Crystal & Symmetry & lab value & Functional & Remark & Formation energy [eV per atom] \\
\hline
ScPd6Sb & P4/mmm & - & r2SCAN+SOC & - & -0.63 \\
hexagonal Pd$_{2}$Si & - & formation enthalpy -240.2 kJ/mol & SCAN+rVV10 & - & -0.77 \\
hexagonal Cu$_{3}$Si & P6$_{3}$/mmc & Cu3Si (phase not stated): formation enthalpy -13.6 kJ/mol & HSE06 & - & -0.05 \\
trigonal HgS$_{5}$SeZn$_{5}$ & P3m1 & - & PBEsol+D3(BJ) & doubtful: it includes the strain energy of another functional's geometry & -0.70 \\
trigonal Mo$_{2}$SSe$_{7}$Ti$_{2}$ & P3m1 & - & HSE06 & doubtful: it includes the strain energy of another functional's geometry & -0.94 \\
orthorhombic As$_{2}$Hg & Fmmm & - & RPA@r2SCAN & doubtful: it includes the strain energy of another functional's geometry & 0.32 \\
orthorhombic CuNiRuTa & Pmmm & - & MACE-MPA-0 (machine-learned potential) & - & -0.21 \\
tetragonal Ga$_{2}$N$_{4}$SnZn & I$\bar{4}$2m & - & PBEsol & - & -0.30 \\
trigonal Cr$_{2}$MoRh$_{9}$ & P$\bar{3}$m1 & - & WC & doubtful: it includes the strain energy of another functional's geometry & -0.15 \\
orthorhombic PdW$_{4}$ & Fmmm & - & PBEsol & - & 0.05 \\
tetragonal Au$_{2}$HgSiTe$_{4}$ & I$\bar{4}$2m & - & TPSS & doubtful: it includes the strain energy of another functional's geometry & 0.03 \\
orthorhombic Al$_{3}$InP$_{3}$Sb & Pmm2 & - & SG4 & - & -0.26 \\